{"formula": "nitrogen dangling bond with two Si back-bond neighbors near the interface between nitrided SiO2 and Si(001)", "case": "2.0 Å into a-SiO2 from interface 2 (EF = E_VBM of Si, μ set by H2 molecules)", "xc": "r²SCAN", "remark": "one site in one model; not checked against measurements", "formation energy from the H-passivated site (charge -1) [eV]": 2.29}
{"formula": "N dangling bond (backed by two Si) near the interface of nitrided SiO2 on Si0.75Ge0.25(110) strained to Si", "case": "0.2 Å into the Si0.75Ge0.25 from interface 2, Fermi level at the VBM of Si0.75Ge0.25, against H2 molecules", "xc": "HSE06", "remark": "one site in one model; the defect moves or rebonds away from this site; not checked against measurements", "formation energy from the H-passivated site (charge +1) [eV]": 0.82, "formation energy from the H-passivated site (charge 0) [eV]": 1.17}